{"compound": "Ti3WSe2Te6", "space_group": "P3m1", "system": "constrained to the WMo3Se2Te6 lattice", "method": "rev-vdW-DF2", "mean distance to the nearest neighbour [Å]": 2.677, "mean distance from the Ti site to its 6 nearest neighbours [Å]": 2.690}
{"compound": "ScBN2", "space_group": "P-62m", "method": "DFT-LDA", "remark": "doubtful", "density of states within about 0.4 eV of the Fermi level [states/eV per atom]": 0.109}
{"compound": "AgAuPd2", "space_group": "C2/m", "method": "EAM (force field)", "bulk modulus [GPa]": 163}
{"compound": "GaAlScN3", "space_group": "C2/c", "method": "HSEsol", "calculated band gap [eV]": 3.26}